{"formula": "reaction Ir(MeCp)(cod)* → Ir(cod)* + (MeCp)* on Ir(211) precovered with 7.7 NH per nm²", "case": "1.82 nm² cell, cod: 1,5-cyclooctadiene", "xc": "RPBE//rev-vdW-DF2", "remark": "any barrier to entering the layer is left out", "apparent activation barrier, referenced to the gas-phase reactant [eV]": 4.08}
{"formula": "wurtzite CdS (P63mc) with Br on 6.25% of the S sites (1.2×10²¹ cm⁻³)", "case": "periodic array of neutral dopants, at the undoped r2SCAN+rVV10 lattice, no spin-orbit coupling", "xc": "LAK on r2SCAN geometries", "remark": "not checked against measurements", "E_F − E_C (rigid-band approximation, undoped host at the same electron concentration) [eV]": 1.285, "rigid-band density of states at the Fermi level of the undoped host at the same electron concentration [per eV per cm³]": 2.3e+21}
{"formula": "α-In₂Se₃-structured In₂S₃ bilayer, back to back with the fourfold sides outermost, AbBcA BaCcB → AbBcA CbAaC sliding", "case": "at +4% biaxial strain, sites lettered from the bottom, anions in capitals", "xc": "r2SCAN+rVV10", "remark": "not checked against measurements", "fixed lattice constant (a = (1 + ε)a_monolayer at the applied strain ε) [Å]": 4.022, "magnitude of the electrostatic potential step across a lone α-In₂Se₃-type In₂S₃ layer on this lattice [V]": 1.552, "change in electrostatic potential difference across the slab (vacuum above minus vacuum below) [mV]": 53.8, "switchable out-of-plane polarization P_2D (half the absolute change in dipole per area) [pC/m]": 0.238, "interlayer binding energy [meV/Å^2]": 16.58, "maximum interlayer shear stress [MPa]": 463}
{"formula": "monoclinic Ga₂O₃", "case": "Li-Ca pair (Liᵢ–Ca_{Ga}), charge +1, spin 1/2, on the Ga site with 6 O at a mean 2.00 Å, about C1 symmetry, nucleus: Li with 4 O at 1.74 to 2.26 Å and 3 Ga at 2.34 to 2.54 Å, part of the defect, 5.21 Å from the atom with the most spin", "xc": "HSE06 hybrid DFT", "smallest-magnitude principal component of the ⁷Li HFC tensor [MHz]": -0.19, "⁷Li principal hyperfine coupling constant of intermediate magnitude [MHz]": -0.20, "largest-magnitude principal value of the ⁷Li hyperfine tensor [MHz]": 0.38}
{"formula": "RuAl(110) with 1.0 Br per nm² on its terrace", "case": "etch step *Ru + *Br → RuBr(g) (the Ru is an adatom, and takes Br from the terrace), 1.00 nm² cell", "xc": "RPBE//r2SCAN+rVV10", "remark": "not checked against measurements; its electronic state is in doubt; r2SCAN+rVV10's magnetism here may be an artefact; the open-shell product is less sure", "reaction energy including product desorption [eV]": 4.23, "energy change on desorption of the gaseous product [eV]": 4.60}
{"formula": "amorphous In-Ga-Zn oxide (In:Ga:Zn = 1:1:4)", "case": "Zn atom (bonded to 4 O; 3.17 Å from the defect) at interstitial H (charge -1; as H on metal; nearest metals Zn at 1.9 Å, In at 1.9 Å, Zn at 2.2 Å, Zn at 2.5 Å and Zn at 3.2 Å)", "xc": "HSE06 on r2SCAN geometries", "remark": "such values missed their lab check; a learned potential made the glass; usually not the lowest form at this charge; includes a lasting rearrangement of the glass; the sign means little, as η is near 1", "⁶⁷Zn NMR quadrupolar coupling parameter C_Q [MHz]": -15.6}
{"formula": "Mo(110) (clean surface)", "case": "ordered monolayer of the sulfonic acid C6H6O3S (R-SO3H → RSO3* + ½ H2, R = phenyl), 4.77 molecules per nm², 2 per cell", "xc": "optB88-vdW on rev-vdW-DF2 geometries", "remark": "not checked against measurements; noisy by about 0.05 eV", "substrate workfunction (WF) before SAM deposition [eV]": 4.85}
{"formula": "amorphous Si2N2O with 1.7 NH2, 3.4 OH and 3.4 NH per nm²", "case": "surface N atom (bonded to 2 H and Si, and to Hf of the adsorbate; level with the adsorbate-free surface's top heavy atom; one of 2 alike) beside intact adsorbed HfCl4, coverage 0.85 per nm²", "xc": "r2SCAN ΔSCF on r2SCAN+rVV10 geometries", "remark": "its lab check passed, but had no case like this; one small patch, and a learned potential made the glass; the surface is metastable, as it has a lower form", "N 1s core ionization energy (relative to the vacuum level of the surface with no adsorbate, calibrated using one experimental peak) [eV]": 404.41, "N 1s binding energy shift relative to the substrate peak [eV]": 2.21, "initial-state contribution to the substrate-referenced nitrogen 1s binding-energy shift [eV]": 1.46, "screening component of the substrate-referenced nitrogen 1s binding-energy shift [eV]": 0.75}